Calculated properties

| Crystal | Space group | Theory | Average volume per atom [Å^3/atom] |
|---|---|---|---|
| monoclinic TiIrZn₃ | P2₁/m | r2SCAN | 15.0 |
| BaCuScTeS2 | Cmcm | r2SCAN+rVV10 | 24.9 |
| Zr2FeZn3 | R-3m | r2SCAN | 16.3 |
| trigonal CsYGeCl₆ | P312 | r2SCAN+rVV10 | 34.6 |
| monoclinic MgIrGa₄ | C2/m | r2SCAN | 17.0 |
| LiTl3Te2S6 | C2/m | r2SCAN | 24.6 |
| tetragonal La₂Ir₄Ge₃As | P4̄m2 | r2SCAN | 18.7 |
| trigonal RbSrTmBr₆ | P3̄1c | r2SCAN+rVV10 | 38.2 |